Computed values

B2GP-PLYP-D3(BJ)//ωB97X-D3(BJ) gives the gas-phase DEA reaction BHI + e⁻ → BH⁻ + I (remark: not checked against measurements) a thermochemical reaction threshold ΔE(0 K) of 2.75 eV.

PBE0-D3(BJ)//ωB97X-D3(BJ) gives the dipolar dissociation (DD) channel e⁻ + ZrHCl<sub>2</sub> → H⁻ + [ZrCl<sub>2</sub>]⁺ + e⁻ (gas phase) (remark: not checked against measurements) a thermochemical reaction threshold ΔE(0 K) of 9.59 eV.

CCSD(T)//ωB97X-D3(BJ) predicts that the gas-phase dissociative electron attachment e⁻ + SiH3(nBu) → SiH2(nBu)⁻ + H (remark: not checked against measurements) has a thermochemical reaction threshold ΔE(0 K) of 2.67 eV.

PBE0-D3(BJ)//ωB97X-D3(BJ) gives the gas-phase dissociative electron attachment e⁻ + ZnMe(CH2tBu) → ZnMe⁻ + CH2tBu (remark: not checked against measurements) a thermochemical reaction threshold ΔE(0 K) of 2.13 eV.

PBE0-D3(BJ)//ωB97X-D3(BJ) predicts that the gas-phase dissociative ionization e⁻ + AlMe(iPr) → AlMe + iPr⁺ + 2 e⁻ (remark: not checked against measurements) has a thermochemical reaction threshold ΔE(0 K) of 8.85 eV.

B2GP-PLYP-D3(BJ)//ωB97X-D3(BJ) predicts that dissociative electron ionisation of isolated InBr<sub>3</sub>(CO) (products: InBr<sub>3</sub>, CO⁺, 2 e⁻) (remark: not checked against measurements) has a thermochemical reaction threshold ΔE(0 K) of 14.35 eV.

r2SCAN-D4//ωB97X-D3(BJ) predicts that the gas-phase ion-pair formation e⁻ + SiMe(OMe)3 → SiMe(OMe)2⁺ + OCH3⁻ + e⁻ (remark: not checked against measurements) has a thermochemical reaction threshold ΔE(0 K) of 9.57 eV.

B2GP-PLYP-D3(BJ)//ωB97X-D3(BJ) gives the gas-phase dissociative ionization e⁻ + SiMe2(NH2)2 → SiMe2(NH2) + NH2⁺ + 2 e⁻ (remark: not checked against measurements) a thermochemical reaction threshold ΔE(0 K) of 15.70 eV.

ωB97M-V//ωB97X-D3(BJ) predicts that the gas-phase dissociative electron attachment e⁻ + InMe(SiMe3) → InMe + SiMe3⁻ (remark: not checked against measurements) has a thermochemical reaction threshold ΔE(0 K) of 0.21 eV.

ωB97M-V//ωB97X-D3(BJ) gives the gas-phase dissociative ionization e⁻ + AsH2Et → AsH2⁺ + C2H5 + 2 e⁻ (remark: not checked against measurements) a thermochemical reaction threshold ΔE(0 K) of 11.85 eV.

B2GP-PLYP-D3(BJ)//ωB97X-D3(BJ) predicts that the electron-induced loss of a singly charged oxygen cation from gas-phase ReO<sub>2</sub>F<sub>3</sub> leaving neutral ReOF<sub>3</sub> and 2 free electrons (remark: not checked against measurements) has a thermochemical reaction threshold ΔE(0 K) of 19.69 eV.

B2GP-PLYP-D3(BJ)//ωB97X-D3(BJ) predicts that the gas-phase dissociative electron attachment e⁻ + SiMe2Br2 → SiMe2Br + Br⁻ (remark: not checked against measurements) has a thermochemical reaction threshold ΔE(0 K) of 0.87 eV.

CCSD(T)//ωB97X-D3(BJ) predicts that the gas-phase dissociative electron attachment e⁻ + ReO2(NH2) → ReO(NH2) + O⁻ (remark: not checked against measurements; some of this molecule's thresholds have a large triples correction) has a thermochemical reaction threshold ΔE(0 K) of 5.90 eV.

PBE0-D3(BJ)//ωB97X-D3(BJ) predicts that dissociative electron ionisation of isolated Fe(CO)(NO) (products: Fe(NO), CO⁺, 2 e⁻) (remark: not checked against measurements; a ground state's spin is unsure) has a thermochemical reaction threshold ΔE(0 K) of 15.49 eV.

PBE0-D3(BJ)//ωB97X-D3(BJ) predicts that the dipolar dissociation (DD) channel e⁻ + SnH<sub>2</sub>(NH<sub>3</sub>) → H⁻ + [SnH(NH<sub>3</sub>)]⁺ + e⁻ (gas phase) (remark: not checked against measurements) has a thermochemical reaction threshold ΔE(0 K) of 8.21 eV.

r2SCAN-D4//ωB97X-D3(BJ) gives electron-attachment-induced CO loss from gas-phase FeH(CO)<sub>2</sub> giving FeH(CO)⁻ (remark: not checked against measurements; a ground state's spin is unsure) a thermochemical reaction threshold ΔE(0 K) of 0.07 eV.